First-principles data

We ran DFT-LDA on CaTiO3 (perovskite, 8 f.u.) with 1 In-for-Ti and 1 Nb-for-Ti substitutions (lowest-energy configuration found, zero stress, space group P1, pseudocubic axes with a ≤ b ≤ c) (remark: not checked against measurements; includes local shifts around the defects) and found that its average polar shift of Ti in the a direction is 0.010 angstrom, its avg. Ti polar shift ∥ b is 0.019 angstrom and its mean Ti polar displacement along the c axis is 0.049 angstrom.
When a (111) superlattice composed of the perovskites BaTiO3 and CaTiO3 ((2,2) stacking, σ = 0, R3, pseudocubic setting, a ≤ b ≤ c) is calculated with DFT (PBEsol) (remark: not checked against measurements), the average polar shift of Ti in the a direction is 0.096 angstrom, the avg. Ti polar shift ∥ b is 0.096 angstrom and the mean Ti polar displacement along the c axis is 0.096 angstrom.
When perovskite CaTiO3 with 1 Bi and 1 K for Ca per 8 formula units (lowest-energy arrangement found, fully relaxed cell, space group Pmm2, pseudocubic a ≤ b ≤ c) is calculated with r2SCAN+rVV10 (remark: not checked against measurements; the perovskite cell's tilts and polarity may come from its cation order; functionals give different space groups; includes local shifts around the defects), the average polar shift of Ti in the a direction is 0.000 angstrom, the avg. Ti polar shift ∥ b is 0.000 angstrom and the mean Ti polar displacement along the c axis is 0.187 angstrom.
We ran DFT (PBEsol) on perovskite BaTiO3 with 1 Ba replaced by Ca and 1 Ti by Zr in a supercell of 8 formula units (single quasirandom supercell, fully relaxed at zero pressure, R3m phase, pseudocubic lattice parameters a ≤ b ≤ c) (remark: not checked against measurements; includes local shifts around the defects) and found that its average polar shift of Ti in the a direction is 0.108 angstrom, its avg. Ti polar shift ∥ b is 0.108 angstrom and its mean Ti polar displacement along the c axis is 0.108 angstrom.